Calculated properties

1. orthorhombic MgZn4S3Te2 (space group Imm2, no. 44), -1% strain applied along the [100] axis: hybrid DFT (HSE06) calculated smallest direct gap 2.051 eV
2. tetragonal Ag4CuGaAs (space group P4/mmm, no. 123): DFT (PBEsol) (remark: without LO-TO splitting) highest zone-center phonon frequency 179 cm-1
3. monoclinic CsBr2 (space group C2/m, no. 12): hybrid DFT (HSE06) volume 48.5 Å³/atom
4. cubic NbOsBi (space group F-43m, no. 216), in the NbOsSb lattice: PET-OMat-S (machine-learned potential) lowest optical phonon at the zone centre (negative if imaginary) 172.4 cm⁻¹